| Compound | Case | Theory | Remark | Bader charge of Mo (ground state) [e] | Bader charge of Mo (with the core hole, counting its charge) [e] | Range of the initial-state Mo 3d5/2 shifts over the like atoms (highest less lowest) [eV] |
|---|---|---|---|---|---|---|
| adsorbate-free Mo(110) | surface Mo atom (bonded to 10 Mo, and to O of the adsorbate; level with the adsorbate-free surface's top heavy atom; one of 2 alike) beside reacted H2O (split into OH (on Mo) and H (on Mo)), areal coverage of 0.89 per square nanometer | r²SCAN on r²SCAN+rVV10 geometries | other products may be lower | 0.20 | -0.23 | 0.09 |